Calculated properties

formula  case  theory  remark  result
ruthenium incorporated substitutionally at one lattice site 4.0 Å into ferromagnetic nickel from its (111) surface  -  RPBE on rescaled rev-vdW-DF2 geometries  the same calculation in rev-vdW-DF2 missed its lab check on pure metals  substitution energy (Ru taken from solid Ru, Ni returned to ferromagnetic solid Ni) 0.45 eV
TiSi2(111) (Strukturbericht C54, Si termination) with Mg on one top-plane Si site  axes a < b < c, Mg relaxes off the site  rev-vdW-DF2  this method missed its lab check on pure metals; the clean surface is partly reconstructed  substitution energy (Mg taken from solid Mg, Si returned to solid Si) 0.17 eV; segregation energy (from the like site 4.4 Å deep, negative if this site is favored) -1.18 eV
Sn in place of one Si atom 1.9 Å below the Si-terminated TaSi2(10-12) surface  -  RPBE on rescaled rev-vdW-DF2 geometries  the same calculation in rev-vdW-DF2 missed its lab check on pure metals  substitution energy (Sn taken from solid α-Sn, Si returned to solid Si) 1.90 eV; segregation energy (from the like site 4.2 Å deep, negative if this site is favored) 0.08 eV
As substituting for one Si atom in the outermost atomic layer of Si-terminated CoSi2(111)  -  r2SCAN+rVV10 on rescaled rev-vdW-DF2 geometries  the same calculation in rev-vdW-DF2 missed its lab check on pure metals; the thin clean slab is slightly more stable with its upper planes slid  substitution energy (As taken from gaseous AsH3 minus 3/2 H2, Si returned to solid Si) -1.28 eV; segregation energy (from the like site 6.1 Å deep, negative if this site is favored) -1.39 eV
Ni-terminated δ-Ni2Si(100) with Pt substituted for one Ni atom 0.7 Å below the surface  axes b < a < c  RPBE on rescaled rev-vdW-DF2 geometries  the same calculation in rev-vdW-DF2 missed its lab check on pure metals; the clean slab may be magnetic  substitution energy (Pt taken from solid Pt, Ni returned to ferromagnetic solid Ni) -0.52 eV
N substituting for one Mo atom at a depth of 2.4 Å in Si-terminated hexagonal MoSi2(10-11)  N relaxes off the site  rev-vdW-DF2  this method missed its lab check on pure metals; metastable, as the impurity lies lower away from the site  substitution energy (N taken from gaseous NH3 minus 3/2 H2, Mo returned to solid Mo) 3.10 eV; segregation energy (from the like site 4.6 Å deep, negative if this site is favored) -1.15 eV
Al-terminated θ-CuAl2(001) with one Cu atom 1.0 Å below the surface replaced by Ta  -  rev-vdW-DF2  this method missed its lab check on pure metals  substitution energy (Ta taken from solid Ta, Cu returned to solid Cu) 1.23 eV
single nickel atom substituted into the ruthenium lattice 2.1 Å beneath the (0001) face  -  BEEF-vdW on rescaled rev-vdW-DF2 geometries  the same calculation in rev-vdW-DF2 missed its lab check on pure metals  substitution energy (Ni taken from ferromagnetic solid Ni, Ru returned to solid Ru) 0.45 eV; segregation energy (from the like site 4.2 Å deep, negative if this site is favored) 0.13 eV
Ag in place of one Ir atom 3.8 Å below the Ir(100) surface  -  rev-vdW-DF2  this method missed its lab check on pure metals; the real surface reconstructs, unlike this one  substitution energy (Ag taken from solid Ag, Ir returned to solid Ir) 1.38 eV
one Ni atom filling a single Mo vacancy 1.5 Å beneath the Si-terminated (110) facet of Mo3Si  -  r2SCAN+rVV10 on rescaled rev-vdW-DF2 geometries  the same calculation in rev-vdW-DF2 missed its lab check on pure metals  substitution energy (Ni taken from ferromagnetic solid Ni, Mo returned to solid Mo) 1.16 eV; segregation energy (from the like site 4.1 Å deep, negative if this site is favored) -0.13 eV
one As-for-Al substitution 2.8 Å deep in RuAl(100) with Al termination  -  BEEF-vdW on rescaled rev-vdW-DF2 geometries  the same calculation in rev-vdW-DF2 missed its lab check on pure metals  substitution energy (As taken from gaseous AsH3 minus 3/2 H2, Al returned to solid Al) 0.29 eV; segregation energy (from the like site 5.8 Å deep, negative if this site is favored) 0.31 eV
P-substituted Mo(111) (one host atom replaced in the top layer)  -  r2SCAN+rVV10 on rescaled rev-vdW-DF2 geometries  the same calculation in rev-vdW-DF2 missed its lab check on pure metals  substitution energy (P taken from gaseous PH3 minus 3/2 H2, Mo returned to solid Mo) -2.54 eV; segregation energy (from the like site 5.2 Å deep, negative if this site is favored) -2.79 eV
Ni in place of one Al atom in the top plane of the Al-terminated Al3Ta(110) surface  -  r2SCAN+rVV10 on rescaled rev-vdW-DF2 geometries  the same calculation in rev-vdW-DF2 missed its lab check on pure metals  substitution energy (Ni taken from ferromagnetic solid Ni, Al returned to solid Al) 0.69 eV; segregation energy (from the like site 5.3 Å deep, negative if this site is favored) 0.28 eV
one Ag atom filling a single Ir vacancy 2.3 Å beneath the Al/Ir-terminated (110) facet of IrAl  -  RPBE on rescaled rev-vdW-DF2 geometries  the same calculation in rev-vdW-DF2 missed its lab check on pure metals  substitution energy (Ag taken from solid Ag, Ir returned to solid Ir) 1.69 eV; segregation energy (from the like site 4.4 Å deep, negative if this site is favored) -0.55 eV
substitutional Al on the Ru site in amorphous Ru50Ta50  mean over sites  PBEsol on r2SCAN geometries  not checked against measurements; a learned potential made the glass; only 2 sites gave a value  substitution energy (against bulk Al and bulk Ru) -0.58 eV
single oxygen atom substituted into the copper lattice 1.8 Å beneath the (100) face  O relaxes off the site  BEEF-vdW on rescaled rev-vdW-DF2 geometries  the same calculation in rev-vdW-DF2 missed its lab check on pure metals; metastable, as the impurity lies over 1 eV lower away from the site  substitution energy (O taken from gaseous H2O minus H2, Cu returned to solid Cu) 2.51 eV; segregation energy (from the like site 5.4 Å deep, negative if this site is favored) -0.06 eV